* Sc4Bi2SbTe in P2/m: r2SCAN+rVV10 maximum ρλ over the transport axes 26.8 ×10⁻¹⁶ Ω m²
* SmCuSn in P63mc: r2SCAN meta-GGA maximum ρλ over the transport axes 152 ×10⁻¹⁶ Ω m²
* Eu2Sn3O8 in C2/m: r2SCAN meta-GGA maximum ρλ over the transport axes 236 ×10⁻¹⁶ Ω m²
* Zr2Ni3Sn2 in R3m: r2SCAN meta-GGA maximum ρλ over the transport axes 29.7 ×10⁻¹⁶ Ω m²
* Zr3Ni4Ge2Si2 in Immm: r2SCAN meta-GGA maximum ρλ over the transport axes 143 ×10⁻¹⁶ Ω m²
* BaRh3Si2 in Imma: r2SCAN meta-GGA maximum ρλ over the transport axes 44.6 ×10⁻¹⁶ Ω m²
* Zr4Ni3Cu in Pmm2: r2SCAN meta-GGA maximum ρλ over the transport axes 24.7 ×10⁻¹⁶ Ω m², transport spin polarization -10 %
* CaGdNi2Al4 in Amm2: r2SCAN meta-GGA maximum ρλ over the transport axes 20.0 ×10⁻¹⁶ Ω m², transport spin polarization -10 %
* Sc2AgZn3 in Fmmm: r2SCAN meta-GGA maximum ρλ over the transport axes 17.6 ×10⁻¹⁶ Ω m²
* Ti5Mn4Ru in P4/mmm: r2SCAN meta-GGA maximum ρλ over the transport axes 21.8 ×10⁻¹⁶ Ω m², transport spin polarization -40 %
* TaVGaC in P-6m2: r2SCAN meta-GGA maximum ρλ over the transport axes 61.4 ×10⁻¹⁶ Ω m²
* Li3AmP2 in P-3m1: r2SCAN meta-GGA maximum ρλ over the transport axes 101 ×10⁻¹⁶ Ω m²
* Ag5Se2F in Cm: r2SCAN meta-GGA maximum ρλ over the transport axes 191 ×10⁻¹⁶ Ω m²
* Y2FeIr4B4 in Fmmm: r2SCAN meta-GGA maximum ρλ over the transport axes 33.2 ×10⁻¹⁶ Ω m²
* Cu4P in I-42m: r2SCAN meta-GGA maximum ρλ over the transport axes 32.6 ×10⁻¹⁶ Ω m²
* Mg3Au4Zn2 in C2/m: r2SCAN meta-GGA maximum ρλ over the transport axes 12.6 ×10⁻¹⁶ Ω m²
* BaPdCuSb2 in P4/nmm: r2SCAN meta-GGA maximum ρλ over the transport axes 34.2 ×10⁻¹⁶ Ω m²
* BaZn3 in Pmmn: r2SCAN meta-GGA maximum ρλ over the transport axes 51.2 ×10⁻¹⁶ Ω m²
* Ca3Au4Zn2In2 in P-3m1: r2SCAN meta-GGA maximum ρλ over the transport axes 32.9 ×10⁻¹⁶ Ω m²
* Ni4As3Se5 in R3: r2SCAN meta-GGA maximum ρλ over the transport axes 31.7 ×10⁻¹⁶ Ω m², transport spin polarization -15 %
* Ca5Pd6P6 in Pmma: r2SCAN meta-GGA maximum ρλ over the transport axes 59.5 ×10⁻¹⁶ Ω m²
* Ti2TaS6 in P-31m: r2SCAN+rVV10 maximum ρλ over the transport axes 118 ×10⁻¹⁶ Ω m²
* BaIn2Ga2 in I4/mmm: r2SCAN meta-GGA maximum ρλ over the transport axes 50.8 ×10⁻¹⁶ Ω m²
* Zr3Rh4In in Pmma: r2SCAN meta-GGA maximum ρλ over the transport axes 26.9 ×10⁻¹⁶ Ω m²